Computed values

At the PBEsol (partly with r2SCAN force constants) + T-matrix and Boltzmann transport level, Cr_Zn in ZnO (charge state +2, 2 unpaired electrons, free-carrier scattering neglected, defect concentration 1 × 10²⁰ cm⁻³, directionally averaged) (remark: the same calculation in r2SCAN missed its lab check on dopants that give free carriers; the defect's scattering is probably a little low; leaves out scattering by the defect's spin or reorientation) shows a 200 K lattice thermal conductivity of 55.1 W/(m K), a 400 K lattice thermal conductivity of 26.0 W/(m K) and a 600 K lattice thermal conductivity of 16.4 W/(m K).
According to DFT-LDA, polar orthorhombic ZrO2 (space group Pca2_1) with 3.12% of the cations replaced by Sr and 6.25% by Nb (unstressed, disorder represented by a single Zr29Nb2SrO64 quasirandom cell) has an average clamped static dielectric constant of 25.6, an ε11^S (static, a = long axis) of 22.3, a low-frequency dielectric constant along [010], clamped cell of 28.3 and a low-frequency dielectric constant along [001], the polar axis, at constant strain of 26.2.
At the r2SCAN meta-GGA level, a vanadium atom occupying an Y lattice site in cubic Y2O3 (charge +2, on the Y site with 6 O at 2.25 to 2.33 Å, atom: O with 1 V at 1.77 Å and 3 Y at 2.49 to 2.55 Å, 1.8 Å from the defect) shows a ground-state q_Bader(O) of -1.19 e and a Bader charge difference Δq of O (defective minus pristine crystal) of 0.28 e.
According to HSE06 on r2SCAN geometries, an O atom (bonded to 2 In and 1 Ga; 2.72 Å from the defect) at an O vacancy with one H 3.1 Å away (charge -1; as H on metal; the missing O was bonded to 2 Ga and 1 Zn; the metals nearest to the vacant site are In at 1.8 Å, Zn at 2.1 Å, Ga at 2.7 Å, In at 3.0 Å and Ga at 3.1 Å) in amorphous InGaZnO_x (In/Ga/Zn molar ratio 1/1/2) (remark: such values missed their lab check; a learned potential made the glass; it may ionize in a larger cell; metals trap two of the electrons, and in HSE06 such forms are almost never as stable as charge +1) has a C_Q (e²qQ/h) of ¹⁷O of 4.89 MHz.
At the r2SCAN on r2SCAN+rVV10 geometries level, a C atom (bonded to 3 H and C) of intact adsorbed HexSH on hydroxylated monoclinic ZrO2(-111), with 4.5 bridging OH per nm² (coverage 0.75 per nm²) (remark: at best metastable, as a reacted form is lower) shows a ground-state partial charge on C from Bader analysis of -0.01 e, a net Bader charge of the core-ionized carbon atom, core-hole charge included of -1.14 e and a screening electrons gained by the adsorbate with the core hole (Bader count, which overstates charge transfer) of 0.08.
At the DFT (PBEsol) level, single-layer GaInSeTe2 with the α-In2Se3 structure, layer sequence Te–Ga–Se–In–Te from the bottom (AbCaB (6-fold/6-fold, centred middle anion) vs. polar phase with 4-fold metal at bottom, cell fixed at the polar one) (remark: not checked against measurements; the gap closes away from the polar form, so it's sensitive to the k-mesh) shows a total-energy difference E − E(polar) of 620.26 meV per 5-atom cell.
At the RPBE//r2SCAN+rVV10 level, the ligand transfer O* + SOF2 → O-SOF* + F*, which hands F to a top Mg atom (originally bonded to 5 O) on bare MgO(100) (1.41 nm² cell) (remark: not checked against measurements) shows a reactant adsorption energy before reaction (negative means binding) of -0.74 eV and an energy change of reaction from isolated reactants to product, best site found of -0.26 eV.
According to transition-state theory on r2SCAN+rVV10 with rev-vdW-DF2's prefactor, a single Ga adatom on uncoated RuAl(110) (remark: this method missed its lab check on barriers; the program warned about an electronic state; the slab's magnetism may be an artefact) has a per-path rate constant for hopping in the lowest-barrier direction at 25 °C of 190 s⁻¹, a per-path rate constant for hopping in the lowest-barrier direction at 100 °C of 25000 s⁻¹, a per-path rate constant for hopping in the lowest-barrier direction at 250 °C of 6.7e+06 s⁻¹ and a per-path rate constant for hopping in the lowest-barrier direction at 400 °C of 1.5e+08 s⁻¹.
According to DD-PBE0 on HSE06 geometries, Cd on Si's site in β-Si3N4 (P63/m) (charge 0, spin 1, about Cs symmetry, nucleus: N with 3 Si at 1.72 to 1.73 Å, 4.8 Å from the atom with the most spin, mean of 2 alike) has a ¹⁴N isotropic hyperfine coupling constant of 1.74 MHz, a ¹⁴N anisotropic hyperfine constant b (A∥ = a + 2b) of 1.64 MHz, an e²Qq/h (¹⁴N) of -2.09 MHz and a N↑ − N↓ in the atom's Voronoi cell of 0.056 electrons.
At the rev-vdW-DF2 level, SiHI2 adsorbed on Si-terminated CoSi2(111) precovered with 2.7 Me-amd per nm² (1.49 nm² cell, Me-amd: N,N'-dimethylacetamidinate) (remark: this method missed its lab check on clean surfaces; the layer rearranges into a higher form than its reference, and a lower one may exist; the layer has a lower arrangement that the search missed) shows an energy of formation from HI(g), SiH4(g) and H2(g) of -2.46 eV.
At the PBEsol on HSE06 geometries level, the C_N-Hf_Al associate in AlN (charge +1, spin 1/2, about C3v symmetry, nucleus: Al with 4 N at 1.89 to 1.90 Å, 2.87 Å from the atom with the most spin) (remark: the isotropic part lacks core polarization) shows an isotropic component of the aluminum-27 hyperfine interaction of 12.0 MHz and an axial part b of the aluminum-27 hyperfine interaction (A∥ = A_iso + 2b) of 0.47 MHz.
At the rev-vdW-DF2 level, the band of the symmetric N-H stretch of NH2 bonded to N and Ru (one mode per cell) at the reacting site after the step O-Ru(EtCp)* + N2H4 → O-Ru(NHNH2)* + EtCpH (earlier: Ru(EtCp)(dmpd) binds at O-H and loses dmpd as Hdmpd; dmpd = 2,4-dimethylpentadienyl) on OH-terminated α-cristobalite SiO2(101) with 4.9 single Si-OH groups per nm² (in-plane cell area of 1.6 nm²) (remark: not checked against measurements; the product may have lower forms) shows an absolute IR intensity A per cell (E-field perpendicular to the surface) of 1.7 km/mol.